monoclinic Co₂O(PO₄) (space group C2/c, no. 15)
functional: r²SCAN+U
largest atomic moment: 2.93 μB
magnetisation: 0.00 T
lead of parallel spins over the best other order: -115.5 meV per magnetic atom

CuPt-type InGaP₂
functional: DFT-HSE06
calculated band gap: 1.49 eV
expt.: band gap = 1.85 eV (CuPt-ordered, 298 K, ordered alloy, smallest gap observed)

Cs2PIF6 (space group P312)
functional: a learned potential, harmonic, on a structure that the potential relaxed and DFT didn't
lowest optical phonon at Γ (negative if imaginary) by a learned potential: 27 cm⁻¹
highest phonon at Γ without the LO shift by a learned potential: 868 cm⁻¹
lowest phonon among the waves that double the cell (negative if imaginary) by a learned potential: -3 cm⁻¹
top of the phonon spectrum by a learned potential: 905 cm⁻¹

trigonal CaMg₂Sb₂ (space group P3̄m1, no. 164)
functional: DFT-r2SCAN
net moment: 0.00 μB per atom